DFT results

When SnGe4Te5 (Immm) is calculated with r2SCAN+rVV10, the elastic constant (C11) is 106 GPa, the elastic constant (C12) is -5.0 GPa, the elastic constant (C13) is 50.8 GPa, the elastic constant (C22) is 164 GPa, the elastic constant (C23) is -1.7 GPa and the elastic constant (C33) is 106 GPa.
We ran r2SCAN shifted to the HSE06 gap on Eu3B2O6 (C2/c) and found that its refractive index at long wavelengths is 1.97, its electronic permittivity is 3.89, its refractive index at 589 nm is 2.11, its birefringence at long wavelengths is 0.083, its birefringence at 589 nm is 0.100 and its onset of direct absorption at 1 per μm is 2.70 eV.
When CuLa8Ge5 (I-4) is calculated with r2SCAN, the energy of formation is -0.79 eV per atom.
We ran r2SCAN on Al2La5As (I4/mcm) and found that its magnetisation is 0.012 T and its spin polarisation at Fermi level is 2 %.